Computed values

a shorted capacitor of tetragonal (P4mm) PbZr0.5Ti0.5O3 (001) between Pd(001) electrodes, 16 cation planes thick, ending in (Zr,Ti)O2 below and PbO above, ordered alloy, fcc Pd strained to fit the film, single domain, polarized away from the top interface, at the interface that the polarization points toward by r2SCAN+rVV10 (remark: not checked against measurements; an interface reacted) → areal density of O(film)–Pd(electrode) contacts 12.6 per nm², shortest distance from a film oxygen atom to an electrode palladium atom 2.38 angstrom, interatomic distance averaged over O(film)···Pd(electrode) contacts 2.38 angstrom, areal density of Zr(film)–Pd(electrode) contacts 12.6 per nm², shortest distance from a film zirconium atom to an electrode palladium atom 2.84 angstrom, interatomic distance averaged over Zr(film)···Pd(electrode) contacts 2.84 angstrom